rutile SnO2 (P42/mnm), (110) surface, 6.8 Å film by DFT-PBEsol → surface energy 1.05 J/m2
hcp Ag (0001), 4.7-Å-thick slab by SCC-DFTB (tight binding) → surface energy 1.02 J/m2 [experiment: Ag (Fm-3m): mean surface energy = 1.14 J/m²]
rhombohedral RhPt (11-20) (R-3m, #166), 8.2-Å-thick slab by DFT-PBEsol → surface energy 2.55 J/m2
orthorhombic TiNbO4 (100) (Cmmm, #65), 13.4-Å-thick slab by DFT-PBE → surface energy 0.54 J/m2
rhombohedral InGa2Al2Sb5 (11-20) (R3m, #160), 4.4-Å-thick slab by PET-OMat-S+D3(BJ) (machine-learned potential) → surface energy 0.57 J/m2
Ta2WSi6 (C222), (001) surface, 6.5 Å film by AM05 (remark: doubtful: it includes the strain energy of another functional's geometry) → surface energy 2.62 J/m2
K2NiF4-type Ba2ZrS4 (100), 7.4-Å-thick slab by PET-MAD-S 1.6 (machine-learned potential) → surface energy 0.58 J/m2
orthorhombic RbAuS (100) (Cmcm, #63), 13.2-Å-thick slab by PBEsol+D3(BJ) → surface energy 0.51 J/m2